Simulation summary

Sr₂MnCoO₆ (P4/mmm, tetragonal), uniaxial [110] strain of -1%; DFT (PBEsol); density of states within about 0.2 eV of the Fermi energy 0.609 states/eV per atom; spin polarisation near the Fermi level 3.04 %; maximum spin magnetic moment on a single atom 2.185 μ_B; strain energy 0.735 meV/atom; longitudinal stress in uniaxial tension (+) or compression (−) -2.035 GPa
RhAuPb4 (I422), -0.8% uniaxial strain along [110]; DFT (r2SCAN); density of states within about 0.2 eV of the Fermi energy 0.486 states/eV per atom